crystal & system & theory & remark & result \\
\hline
amorphous GaZnO_x (Ga/Zn = 2/1) & O atom (bonded to 2 Ga and 2 Zn; to 2 Ga and 1 Zn without the defect; 3.00 Å from the defect) at interstitial H (charge -1; as H on metal; nearest metals Ga at 1.6 Å, Ga at 2.7 Å, Zn at 2.8 Å, Zn at 3.0 Å and Ga at 3.0 Å) & r2SCAN meta-GGA & not checked against measurements; a learned potential made the glass; usually not the lowest form at this charge; includes a lasting rearrangement of the glass; without the cell's charged background, about 0.2 eV higher per unit of positive charge; with the core hole its sign may differ & O 1s XPS binding energy shift (initial-state approximation) referenced to the mean of all O sites in the defect-free film 0.25 eV; O 1s binding energy shift in the initial-state approximation, relative to the same atom without the defect 0.29 eV \\
amorphous In-Ga-Zn-O (In:Ga:Zn = 3:2:1) & O atom (bonded to 2 In and 2 Ga; 2.57 Å from the defect) at an O vacancy holding one H (charge +1; as H on metal; the missing O was bonded to 2 In and 1 Ga; nearest metals Ga at 1.8 Å, In at 2.2 Å, In at 2.3 Å, In at 3.6 Å and Ga at 3.7 Å) & r2SCAN meta-GGA & such values missed their lab check; a learned potential made the glass & ¹⁷O NMR quadrupolar coupling parameter C_Q 1.03 MHz; electric field gradient asymmetry parameter 0.72 \\
an extra Ir atom in amorphous Ta2O5 & charge +3, mean over cells & DD-PBE0 on r2SCAN geometries & not checked against measurements; a learned potential made the glass; may be too low, as a lower state was found & E$_{m}$ (10 Å, from lowest-energy site) 2.84 eV \\
CHOH adsorbate on the Rh(111) slab with a pre-existing adlayer of 1.3 Cp rings/nm² & 1.57 nm² cell & r2SCAN+rVV10//rev-vdW-DF2 & the same calculation in rev-vdW-DF2 missed its lab check on clean surfaces; the slab's lower magnetic state isn't used; the clean surface's cell may differ in width & ΔΔE_ads vs. clean surface (positive = weaker binding) 0.01 eV \\